DFT results

Compound & Symmetry & System & Functional & Remark & Electron band mass [mₑ] \\
\hline
BaSrZrTiO$_6$ & F$\bar{4}$3m & - & PBE+U & - & 0.69 \\
SbI$_3$Cl$_5$F$_3$ & P1 & - & PBEsol+D3 & doubtful & 1.95 \\
In$_4$Al$_2$P$_3$As$_3$ & Cm & - & LDA & - & 0.06 \\
Sn$_3$SiS$_8$ & C2 & - & PBEsol & - & 0.35 \\
PtPdSe$_2$S$_2$ & Pc & atomically thin sheet, 1L & GLLB-SC & - & 1.00 \\
GaAlO$_3$ & R32 & - & RPBE & - & 0.29 \\
Si$_6$Sn$_5$Ge & P31m & - & r²SCAN & doubtful & 0.26 \\
Sc$_2$AsPO$_8$ & I$\bar{4}$m2 & - & PBE & doubtful & 0.90 \\
Zn$_2$Hg$_2$S$_3$Se & Pmm2 & - & PBE & doubtful: the gap is so narrow that the bands may be inverted & 0.04 \\
Al2SeS & - & sheet & PBE & doubtful & 0.53 \\
In2Ga3AlSb2As4 & Cm & - & r²SCAN & doubtful: the gap is so narrow that the bands may be inverted & 0.04 \\
Bi$_4$Se$_3$S$_2$Te & Cm & - & PBE+D3 & doubtful: the gap is so narrow that the bands may be inverted & 0.18 \\